Calculated properties

* AlBNP (P3m1), at 15 GPa: PBEsol average volume per atom 10.6 Å^3/atom
* Cd3HgS2Te2 (P3m1, no. 156): LDA (remark: without LO-TO splitting) ω_max(Γ) 283 cm-1